Task: estimate the vdW-DF result for Cd2SbAsS4Br2 (Cm) (remark: doubtful: the cell and its end members may not have kept one structure).
Answer: energy of mixing ΔE_mix (reference states: CdAsS2Br and CdSbS2Br, both in space group C2/m) 2.495 meV/atom